{"compound": "Na14Cu7Ti5Sn2O28", "space_group": "C2/m", "method": "r2SCAN+U, with HSE06's ε∞", "ε(0)": 22.0}
{"compound": "orthorhombic Sr₂ZrO₄", "space_group": "Pbca", "method": "DFT-r2SCAN", "ε(0)": 25.6}
{"compound": "cubic In₇AlAs₈", "space_group": "F4̄3m", "method": "r2SCAN+rVV10", "ε(0)": 14.7}
{"compound": "tetragonal TiWO₅", "space_group": "I4", "method": "r2SCAN+U", "ε(0)": 29.5}
{"compound": "hexagonal NaAgIn₂O₄", "space_group": "P6₃/mmc", "method": "DFT-r2SCAN", "ε(0)": 9.2}
{"compound": "orthorhombic Cs₂RbHf₃Ge₃SbO₁₆", "space_group": "Cmc2₁", "method": "r2SCANh", "ε(0)": 8.1}
{"compound": "monoclinic SrTi₂O₅", "space_group": "C2", "method": "DFT-r2SCAN", "ε(0)": 65.5}
{"compound": "monoclinic YTiTaO₆", "space_group": "P2₁/c", "method": "r2SCANh", "ε(0)": 20.9, "expt.": "YTiTaO6 (Pbcn): static permittivity = 22.1 (ceramic, microwave frequency)"}